DFT results

Calculations on Pa3TeBr7 (P3m1) with r2SCAN+rVV10 yield a net moment of 0.55 μB per atom.
With r2SCAN+rVV10, we obtain for K₂ThSe₃ (C2/m, No. 12) an electrons per atom (filled shells, K 3p) of 6.0, a band centre from the valence band top (filled shells, K 3p) of -12.58 eV, an electrons per atom (filled shells, Th 6d) of 2.3, an electrons per atom (filled shells, Th 5f) of 0.6, a band centre from the valence band top (filled shells, Th 5f) of -0.46 eV and an electrons per atom (filled shells, Se 4p) of 4.9.
Calculations on Sr2Ag6Ga3 (R-3c) with DFT (r2SCAN) yield an interband ε2 (3 eV) of 11 and an interband ε2 (5 eV) of 4.1.
Calculations on CoNiSi4 (R-3m) with DFT (r2SCAN) yield a plasma frequency of 5.72 eV, a rms Fermi velocity of 9.60 ×10⁵ m/s, a resistivity times mean free path of 14.8 ×10⁻¹⁶ Ω m², a lowest plasma frequency of 5.53 eV, a highest plasma frequency of 5.82 eV and a resistivity times mean free path along best axis of 14.2 ×10⁻¹⁶ Ω m².
With r2SCAN+rVV10, we obtain for NaAg2AuCl8 (P2/m) a volume of 25.3 Å³ per atom.
Calculations on C₃H₅NO₃ (P2₁/c, No. 14) with r2SCAN+rVV10 yield a calculated least direct gap of 5.19 eV.
Calculations on Ba₂ZnSbO₆ (Fm-3m, No. 225) with DFT (r2SCAN) yield a sizes of spin moments (with spin-orbit coupling, O) of 0.16 μB and a net spin moment (with spin-orbit coupling) of 1.00 μB per formula unit.
With r2SCAN+U, we obtain for Magnéli phase W₁₀O₂₉ a plasma frequency of 2.04 eV, a rms Fermi velocity of 4.98 ×10⁵ m/s, a resistivity times mean free path of 62.9 ×10⁻¹⁶ Ω m², a lowest plasma frequency of 0.22 eV, a highest plasma frequency of 2.80 eV and a resistivity times mean free path along best axis of 33.9 ×10⁻¹⁶ Ω m².
Calculations on Sc₅SnTe₅ (C2/m, No. 12) with r2SCAN+rVV10 yield a field gradient Vzz (Sn) of 3.09 ×10²¹ V/m² and a field gradient's asymmetry (Sn) of 0.19.
With r2SCAN+rVV10, we obtain for C₂₀H₂₂B₂N₂O₁₄ (P-1, No. 2) an elastic constant (C45) of 0.5 GPa, an elastic constant (C46) of 0.2 GPa and an elastic constant (C56) of -2.6 GPa.
Calculations on Ni₂AgAl₃ (P4/mmm, No. 123) with DFT (r2SCAN) yield a volume of 13.2 Å³ per atom.
With DFT (r2SCAN), we obtain for ScZn4Al (C2/m) an elastic constant (C44) of 12.0 GPa, an elastic constant (C55) of 33.9 GPa, an elastic constant (C66) of 63.4 GPa, an elastic constant (C15) of 24.8 GPa, an elastic constant (C25) of 2.9 GPa and an elastic constant (C35) of -11.9 GPa.